At the RPBE on r²SCAN geometries level, Be_{i} migration in cubic Nb (space group #229) (remark: the same calculation in r2SCAN missed its lab check) shows an energy of the highest saddle above the substitutional guest of 1.65 eV.

According to harmonic transition-state theory on r²SCAN+rVV10//rev-vdW-DF2, the reaction Hdmap* → dmap* + H* on Al/Cu-terminated θ-CuAl2(101) (Hdmap: 1-dimethylamino-2-propanol, dmap: 1-dimethylamino-2-propoxide) (remark: the same calculation in rev-vdW-DF2 missed its lab check on barriers) has a log10 of the forward rate constant in s⁻¹ (200 °C) of 10.6, a log10 of the forward rate constant in s⁻¹ (300 °C) of 11.0, a log10 of the forward rate constant in s⁻¹ (400 °C) of 11.4, a log10 of the backward rate constant in s⁻¹ (300 °C, per site at unit coverages) of 1.5 and a log10 of the reaction probability per collision from the gas (300 °C) of 0.0.

According to r2SCAN, a triply Si-backbonded Si dangling-bond defect with additional S close to where HfO2 meets the (001) face of silicon (in the silicon, 0.6 Å away from interface 1 with HfO2, top (001) face) (remark: one site in one model; a nearby site is lower; a lower state of another sort isn't counted; the site was built around H, so may be tight; a lower structure may be missing; the passivant also bonds to other atoms; includes a wider rearrangement of the stack; not checked against measurements) has a binding energy (positive if bound) relative to a free S atom (charge +1 before and after) of 3.67 eV.

At the r2SCAN level, a Zn atom (bonded to 3 O; to 4 O without the defect; 1.80 Å from the defect) at an O vacancy (charge 0; the missing O was bonded to 1 In, 2 Ga and 1 Zn; nearest metals Ga at 1.5 Å, Zn at 1.8 Å, In at 2.3 Å, Ga at 2.8 Å and Zn at 3.1 Å) in non-crystalline In–Ga–Zn oxide with [In]:[Ga]:[Zn] = 1:4:1 (remark: not checked against measurements; a learned potential made the glass; with the core hole its sign may differ) shows an initial-state Zn 1s binding-energy shift (relative to its element's mean in the defect-free film) of 0.15 eV and an initial-state Zn 1s binding-energy shift (relative to the same atom without the defect) of 0.53 eV.

At the RPBE//rev-vdW-DF2 level, RhF6* → RhF5* + F* on Rh(111) precovered with 9.9 Si/nm² (surface cell area 1.01 nm²) (remark: an adsorbed state may be short-lived; it may split as it lands; further bonds break past the saddle) shows an activation barrier from the adsorbed reactant of 0.02 eV.

According to TASK, H_i in the interfacial region of GeO2 on Ge(111) (1.5 Å inside a-GeO2 from interface 1, O coordination number 1 (q = +1) and 1 (q = -1)) (remark: one site in one model; shallow levels aren't counted; the H stays a proton, with its electrons on the stack's own atoms) has a stable charge with the Fermi level at the VBM of Ge of 1 e and a stable charge with the Fermi level at the CBM of Ge of -1 e.

According to rev-vdW-DF2//r²SCAN+rVV10, the reaction GeH3SiH3(g) → GeH2SiH3* + H* (dissociative adsorption) at neighbouring atoms of two dimers in one row (bare Si and bare Si) on otherwise hydrogen-covered silicon (001)-(2×1) surface (2.36 nm² surface cell) (remark: r2SCAN+rVV10 missed its lab check on barriers) has an activation barrier (from the adsorbed state) of 0.05 eV, a transition-state energy (relative to the separated reactants) of -0.58 eV, a reverse barrier of 2.16 eV and an overall barrier (largest rise from any state to a later one) of 0.05 eV.

At the r2SCAN level, interstitial Cr in NbC (space group Fm-3m) (remark: not checked against measurements) shows a solution energy (against bulk Cr) of 5.97 eV.